Hf2VCN2 [Imm2] (-4.5% (010) biaxial strain) was studied in GGA-PBEsol (remark: not the ground state; doubtful), where its average DOS within approximately ±0.2 eV of the Fermi level equals 0.463 states/eV per atom, its energy relative to the unstrained structure equals 103.0 meV/atom and its average in-plane stress (σxx + σyy)/2 (tensile > 0) equals -38.24 GPa.
A15 Zr3Au was studied in GGA-PBEsol, where its average DOS within approximately ±0.2 eV of the Fermi level equals 1.019 states/eV per atom.
Within BLYP, RuNi [P4/mmm] (+1.5% uniaxial strain along [100]) is found to have an average DOS within approximately ±0.2 eV of the Fermi level of 1.323 states/eV per atom and a Fermi-surface average of vF of 3.903 10⁵ m/s.
Within r²SCAN, Ti3MoN2 [Imm2] (-1% (001) biaxial strain) is found to have an average DOS within approximately ±0.2 eV of the Fermi level of 0.634 states/eV per atom.
Within GGA-PBEsol, A15 Mo3Ga (external pressure of 3 GPa) is found to have an average DOS within approximately ±0.2 eV of the Fermi level of 0.439 states/eV per atom.
Within r2SCAN+rVV10, WSnTe4 [P3m1] is found to have an average DOS within approximately ±0.2 eV of the Fermi level of 0.430 states/eV per atom.
TaWSSe3 [P3m1] (-1.2% (11-20) biaxial strain) was studied in rVV10, where its average DOS within approximately ±0.2 eV of the Fermi level equals 0.432 states/eV per atom, its energy relative to the unstrained structure equals 2.265 meV/atom and its average in-plane stress (σxx + σyy)/2 (tensile > 0) equals -1.438 GPa.
dyscrasite (Ag3Sb) [Pmm2] (+0.5% (001) biaxial strain) was studied in GGA-PBE, where its average DOS within approximately ±0.2 eV of the Fermi level equals 0.276 states/eV per atom.
Within r²SCAN, PaN [P63/mmc] is found to have an average DOS within approximately ±0.2 eV of the Fermi level of 0.949 states/eV per atom, a Voigt–Reuss–Hill shear modulus of 59.68 GPa, an isotropic Young's modulus in the Voigt–Reuss–Hill (VRH) scheme of 162.7 GPa, a ΔE relative to the B1 phase of 509.4 meV/atom, a ν_VRH of 0.363 and a longitudinal sound velocity vl (polycrystalline) of 4.576 km s⁻¹.
rock salt HfC (-2.4% equibiaxial strain in (001), other strain components zero) was studied in r²SCAN, where its average DOS within approximately ±0.2 eV of the Fermi level equals 0.130 states/eV per atom.
rutile VO2 [P42/mnm] (+1% biaxial strain in the (001) plane, other dimensions held) was studied in r²SCAN (remark: doubtful), where its average DOS within approximately ±0.2 eV of the Fermi level equals 0.860 states/eV per atom, its energy relative to the unstrained structure equals 3.133 meV/atom and its average in-plane stress (σxx + σyy)/2 (tensile > 0) equals 5.618 GPa.
Sr2NbPbO6 [P4/mmm] was studied in r²SCAN, where its average DOS within approximately ±0.2 eV of the Fermi level equals 0.052 states/eV per atom.
An isolated sheet of Hf3VSSe7 was studied in GGA-PBEsol, where its average DOS within approximately ±0.2 eV of the Fermi level equals 0.436 states/eV per atom, its electron spin polarization in an energy window around EF equals 80.22 % and its largest single-site spin moment (m_max) equals 1.105 μB.
TiTaN2 [P-6m2] (at 2 GPa) was studied in GGA-PBEsol, where its average DOS within approximately ±0.2 eV of the Fermi level equals 0.432 states/eV per atom and its Fermi-surface average of vF equals 3.925 10⁵ m/s.
An isolated sheet of WReS4 was studied in GGA-PBEsol, where its average DOS within approximately ±0.2 eV of the Fermi level equals 0.524 states/eV per atom.
ordered GaP0.5Sb0.5 [R3m] (-1% (0001) biaxial strain) was studied in GGA-PBEsol, where its average DOS within approximately ±0.2 eV of the Fermi level equals 0.042 states/eV per atom, its energy relative to the unstrained structure equals 2.319 meV/atom and its average in-plane stress (σxx + σyy)/2 (tensile > 0) equals -1.456 GPa.
Mn2AlSb [P21] (+0.8% (100) biaxial strain) was studied in GGA-PBE, where its average DOS within approximately ±0.2 eV of the Fermi level equals 0.531 states/eV per atom, its electron spin polarization in an energy window around EF equals -38.00 %, its largest single-site spin moment (m_max) equals 2.381 μB, its energy relative to the unstrained structure equals 1.253 meV/atom and its average in-plane stress (σxx + σyy)/2 (tensile > 0) equals 1.543 GPa.
Within WC, Pd5B [I4/mmm] is found to have an average DOS within approximately ±0.2 eV of the Fermi level of 0.711 states/eV per atom.
NbPtSe2Te2 [Pm] was studied in LDA, where its average DOS within approximately ±0.2 eV of the Fermi level equals 0.617 states/eV per atom.
Within LDA, Ag4Rh2HgSi [R3m] (at the lattice parameters of Li4Rh2HgSi) is found to have an average DOS within approximately ±0.2 eV of the Fermi level of 0.429 states/eV per atom.
ordered Ta0.5Nb0.5O2 [Cmmm] was studied in RPBE, where its average DOS within approximately ±0.2 eV of the Fermi level equals 0.485 states/eV per atom.
Within PBE+D4, AgCuAl2 [Pmm2] (+3% uniaxial strain parallel to [001]) is found to have an average DOS within approximately ±0.2 eV of the Fermi level of 0.255 states/eV per atom, a Fermi-surface average of vF of 8.266 10⁵ m/s, an energy relative to the unstrained structure of 3.484 meV/atom and a uniaxial normal stress (compression negative) of 2.385 GPa.
Within GGA-PBE, an isolated sheet of Nb2MoWS8 (biaxial strain ε∥ = +1%) is found to have an average DOS within approximately ±0.2 eV of the Fermi level of 0.367 states/eV per atom, an energy relative to the unstrained structure of 2.929 meV/atom and an average in-plane stress (tensile positive) of 1.431 N/m.
TiNbSi2 [Immm] was studied in LAK, where its average DOS within approximately ±0.2 eV of the Fermi level equals 0.414 states/eV per atom and its Fermi-surface average of vF equals 6.025 10⁵ m/s.